{"compound": "dried amorphous SiO2, with strained, exposed Si and 1.4 free OH per nm²", "system": "C atom (in C3H9HfO3; bonded to 3 H and O; C-O 1.45 Å) of reacted Hf(OMe)4 (split into C3H9HfO3 (on O and Si) and CH3O (on Si)), coverage 0.69 per nm²", "method": "HSE06 ΔSCF on r2SCAN+rVV10 geometries", "remark": "its lab check passed, but had no case like this; one small patch, and a learned potential made the glass; the surface is metastable, as it has a lower form; other products may be lower", "C 1s core-electron binding energy (CEBE) from the adsorbate-free substrate's vacuum level on a scale anchored to one measured line [eV]": 292.84}